Calculated properties

r²SCAN+D3(BJ) gives NbW₃S₈ [Pmm2] a cell parameter a of 3.211 angstrom, a unit cell dimension b of 12.25 angstrom, a lattice constant c of 5.567 angstrom, a mass density of 6.834 g cm⁻³, a nearest-neighbor distance averaged over all atoms of 2.411 angstrom and a shortest S–X distance (X in the first shell) of 2.399 angstrom.
PBEsol predicts that ordered Hg₀.₅Zn₀.₅S [P6₃mc] has a cell parameter a of 3.950 angstrom, a lattice constant c of 13.15 angstrom, a mass density of 6.171 g cm⁻³ and a nearest-neighbor distance averaged over all atoms of 2.378 angstrom.
PBE+D3(BJ) gives Ga4TeSeS2 [P3m1] (-2.4% biaxial strain in the (0001) plane) a cell parameter a of 3.686 angstrom, a lattice constant c of 15.97 angstrom, a mass density of 4.855 g cm⁻³, a nearest-neighbor distance averaged over all atoms of 2.431 angstrom, a shortest S–X distance (X in the first shell) of 2.376 angstrom and a longest S bond length in the first coordination shell of 2.378 angstrom.
In experiments on Fe3Pt (Pm-3m), a = 3.75 Å (L1_2). PBEsol gives L12-ordered Fe₃Pt a cell parameter a of 3.672 angstrom, a mass density of 12.16 g cm⁻³ and a nearest-neighbor distance averaged over all atoms of 2.596 angstrom.
PBE gives Ni₃Pd [Cmmm] (under 4 GPa) a cell parameter a of 2.645 angstrom, a unit cell dimension b of 4.323 angstrom, a lattice constant c of 8.457 angstrom, a mass density of 9.703 g cm⁻³, a nearest-neighbor distance averaged over all atoms of 2.431 angstrom and a shortest Ni–X distance (X in the first shell) of 2.396 angstrom.
PBEsol predicts that La₂RuScO₆ [P4/mmm] (under 3 GPa) has a cell parameter a of 3.946 angstrom, a lattice constant c of 7.922 angstrom, a mass density of 6.996 g cm⁻³ and a nearest-neighbor distance averaged over all atoms of 2.129 angstrom.
PBEsol gives Ca₄PSbO [I4mm] ((001) biaxial strain, ε = +1.6%) a cell parameter a of 4.599 angstrom, a lattice constant c of 15.72 angstrom, a mass density of 3.287 g cm⁻³, a nearest-neighbor distance averaged over all atoms of 2.576 angstrom, a shortest P–X distance (X in the first shell) of 2.867 angstrom and a longest P bond length in the first coordination shell of 3.289 angstrom.
r2SCAN predicts that ordered Ge₀.₅Si₀.₅O₂ [P2] (under uniaxial strain of -1% in the [001] direction) has a cell parameter a of 5.537 angstrom, a unit cell dimension b of 4.963 angstrom, a lattice constant c of 8.506 angstrom, a mass density of 3.510 g cm⁻³, a nearest-neighbor distance averaged over all atoms of 1.651 angstrom and a shortest O–X distance (X in the first shell) of 1.616 angstrom.
PBEsol predicts that RuW₇ [Im3̄m] (under uniaxial strain of +0.8% in the [111] direction) has a cell parameter a of 6.284 angstrom, a mass density of 18.58 g cm⁻³, a nearest-neighbor distance averaged over all atoms of 2.715 angstrom, a shortest W–X distance (X in the first shell) of 2.715 angstrom, a longest W bond length in the first coordination shell of 2.740 angstrom and a ⟨ε⊥⟩ of -0.234 %.
PBEsol gives Mo₃Ru₆Ni [P3m1] a cell parameter a of 2.713 angstrom, a lattice constant c of 21.53 angstrom, a mass density of 11.53 g cm⁻³, a nearest-neighbor distance averaged over all atoms of 2.616 angstrom, a shortest Ru–X distance (X in the first shell) of 2.536 angstrom and a longest Ru bond length in the first coordination shell of 2.728 angstrom.
PBE+U gives Gd₃Ir₇Au₂ [R3̄m] a cell parameter a of 5.390 angstrom and a lattice constant c of 26.56 angstrom.
PBE+D3(BJ) gives GaB₅N₄P₂ [Amm2] a cell parameter a of 6.728 angstrom, a unit cell dimension b of 2.825 angstrom, a lattice constant c of 15.15 angstrom, a mass density of 2.787 g cm⁻³, a nearest-neighbor distance averaged over all atoms of 1.561 angstrom and a shortest N–X distance (X in the first shell) of 1.386 angstrom.